Simulation summary

isolated neutral V–Zr atom pair, state: lowest found, energy reference: free atoms; scalar-relativistic r2SCAN (remark: not checked against measurements); interaction energy (0.6 Å apart): 882.6 eV; interaction energy (0.7 Å apart): 520.9 eV; interaction energy (0.8 Å apart): 302.9 eV
isolated neutral Cr–Ni atom pair, state: lowest found, energy reference: free atoms; scalar-relativistic CCSD(T) (remark: not checked against measurements); interaction energy (1.2 Å apart): 22.36 eV; interaction energy (1.4 Å apart): 7.701 eV; interaction energy (2 Å apart): -0.812 eV
isolated neutral Ca–Nb atom pair, state: lowest found, energy reference: free atoms; scalar-relativistic MP2 (remark: not checked against measurements); interaction energy (0.9 Å apart): 194.9 eV; interaction energy (1 Å apart): 124.7 eV; interaction energy (1.1 Å apart): 81.16 eV; interaction energy (1.2 Å apart): 53.22 eV; interaction energy (1.3 Å apart): 34.88 eV; interaction energy (1.4 Å apart): 22.63 eV
isolated neutral Hf–Au atom pair, state: lowest found, energy reference: free atoms; scalar-relativistic ωB97M-V (remark: not checked against measurements; lacks spin-orbit coupling, which matters here); interaction energy (1.1 Å apart): 184.4 eV; interaction energy (1.2 Å apart): 115.7 eV; interaction energy (1.3 Å apart): 73.22 eV; interaction energy (1.4 Å apart): 46.50 eV; interaction energy (1.5 Å apart): 29.27 eV; interaction energy (1.6 Å apart): 18.14 eV
isolated neutral Li–Ca atom pair, state: lowest found, energy reference: free atoms; scalar-relativistic LDA (remark: not checked against measurements); interaction energy (0.07 Å apart): 7768.6 eV; interaction energy (0.1 Å apart): 4620.9 eV; interaction energy (0.125 Å apart): 3264.8 eV; interaction energy (0.15 Å apart): 2430.5 eV; interaction energy (0.2 Å apart): 1489.6 eV; interaction energy (0.25 Å apart): 981.0 eV
isolated neutral Li–Ar atom pair, state: lowest found, energy reference: free atoms; scalar-relativistic CCSD(T) (remark: not checked against measurements); interaction energy (0.05 Å apart): 11049.8 eV; interaction energy (0.07 Å apart): 7057.1 eV; interaction energy (0.1 Å apart): 4208.3 eV; interaction energy (0.125 Å apart): 2972.7 eV; interaction energy (0.15 Å apart): 2211.1 eV; interaction energy (0.2 Å apart): 1360.9 eV
isolated neutral Ar–Ag atom pair, state: lowest found, energy reference: free atoms; scalar-relativistic PBE0 (remark: not checked against measurements); interaction energy (0.25 Å apart): 8913.4 eV; interaction energy (0.3 Å apart): 5947.7 eV; interaction energy (0.35 Å apart): 4074.3 eV; interaction energy (0.4 Å apart): 2843.9 eV; interaction energy (0.45 Å apart): 2051.7 eV; interaction energy (0.5 Å apart): 1519.2 eV
isolated neutral He–Au atom pair, state: lowest found, energy reference: free atoms; scalar-relativistic MP2 (remark: not checked against measurements); interaction energy (2.4 Å apart): 0.169 eV; interaction energy (2.6 Å apart): 0.087 eV; interaction energy (2.8 Å apart): 0.041 eV
isolated neutral H–Cl atom pair, state: lowest found, energy reference: free atoms; scalar-relativistic ωB97M-V (remark: not checked against measurements); interaction energy (0.6 Å apart): 31.08 eV; interaction energy (0.7 Å apart): 14.84 eV; interaction energy (0.8 Å apart): 5.568 eV; interaction energy (0.9 Å apart): 0.345 eV; interaction energy (1 Å apart): -2.500 eV; interaction energy (1.1 Å apart): -3.937 eV
isolated neutral S–Sr atom pair, state: lowest found, energy reference: free atoms; scalar-relativistic LDA (remark: not checked against measurements); interaction energy (0.2 Å apart): 11149.1 eV; interaction energy (0.25 Å apart): 6829.2 eV; interaction energy (0.3 Å apart): 4448.1 eV; interaction energy (0.35 Å apart): 3065.8 eV; interaction energy (0.4 Å apart): 2212.1 eV; interaction energy (0.45 Å apart): 1621.8 eV
isolated neutral He–Pb atom pair, state: lowest found, energy reference: free atoms; scalar-relativistic Hartree-Fock (remark: not checked against measurements; lacks spin-orbit coupling, which matters here); interaction energy (1.2 Å apart): 12.69 eV; interaction energy (1.3 Å apart): 8.542 eV; interaction energy (1.4 Å apart): 5.808 eV; interaction energy (1.5 Å apart): 3.988 eV; interaction energy (1.6 Å apart): 2.762 eV; interaction energy (1.8 Å apart): 1.350 eV
isolated neutral Pd–I atom pair, state: lowest found, energy reference: free atoms; scalar-relativistic LDA (remark: not checked against measurements); interaction energy (0.8 Å apart): 670.2 eV; interaction energy (0.9 Å apart): 424.0 eV; interaction energy (1 Å apart): 270.3 eV; interaction energy (1.1 Å apart): 171.0 eV; interaction energy (1.2 Å apart): 107.9 eV; interaction energy (1.3 Å apart): 68.22 eV